* ZnCd3Cl6Br2 (P3m1): PBE+D3 (remark: doubtful: it includes the strain energy of another functional's geometry) formation energy referenced to the P3m1 phases of Cd2Cl3Br and Zn2Cl3Br 12.09 meV atom⁻¹